Computed values

Crystal & Space group & System & measured & Functional & Remark & Result \\
\hline
PbCdTe2 & R-3m & neutral Pb interstitial, 28-atom cell, from the pure elements & - & r2SCAN meta-GGA & - & E_form 1.64 eV \\
intermetallic Mg3Lu & No. 221 & (111) surface, 7.8-Å-thick slab & - & DFT-LDA & - & avg. NN distance rNN 3.155 Å; separation of the film's two opposite outermost atomic planes 5.263 Å; shortest interatomic contact 3.138 Å \\
rock salt barium monosulfide & - & (110) surface, 13.7-Å-thick slab & BaS (cubic, Fm-3m): ionisation energy = 4.9 eV (298 K, photoelectric threshold) & DFT (PBE) & - & E_vac − E_VBM 3.85 eV \\
WTiC2 (tungsten titanium carbide) & No. 187 & - & - & r2SCAN meta-GGA & - & density of states within about 0.2 eV of the Fermi energy 0.351 states/eV per atom; ⟨vF⟩ 6.437 10⁵ m/s \\
ordered Hf0.5Ti0.5Si2 & No. 22 & (110) surface, 6.4-Å-thick slab & - & DFT (PBE) & - & specific surface energy 2.06 J/m^2 \\
clinocervantite (antimony(III,V) oxide) & - & (001) surface, 6.5-Å-thick slab & - & DFT (PBEsol) & doubtful: the cells may differ in a second way, such as a distortion that only some of them made, so their differences needn't come from the stated change & specific surface energy 1.54 J/m^2 \\
intermetallic Ag2CuSn & No. 11 & (100) surface, 9.8-Å-thick slab & - & r2SCAN+SOC & - & density of states within about 0.2 eV of the Fermi energy 0.256 states/eV per atom \\
ordered Hf0.5Zr0.5N & No. 129 & Sn(Hf) (site 1 of 2), 12.5% Sn substitution & - & DFT (PBEsol) & - & density of states within about 0.4 eV of the Fermi energy 0.303 states/eV per atom \\
ordered In0.4Ga0.2Al0.4Sb & No. 160 & (11-20) surface, 6.8-Å-thick slab & - & DFT (PBE) & - & specific surface energy 0.44 J/m^2 \\
fcc cobalt metal & - & (001) surface, 10.4-Å-thick slab & Co (fcc, Fm-3m): work function = 5 eV & DFT (PBE) & - & vacuum work function 4.64 eV \\
ordered W0.25Mo0.75SSe & No. 156 & V(Se)^0 (site 3 of 4), 36-atom cell, chemical potentials of the pure elements & - & optB88-vdW & doubtful: it includes the strain energy of another functional's geometry & E_form 2.44 eV \\
WMoSe4 & P-6m2 & Sb substituting for W, under +2.4% of biaxial strain in the (0001) plane, 1 in 4 & - & rev-vdW-DF2 & doubtful: the moment doesn't fit the electron count, so bands are partly filled on this k-mesh & total spin moment per cell 0.611 μB; largest local magnetic moment (spin contribution) 0.116 μB \\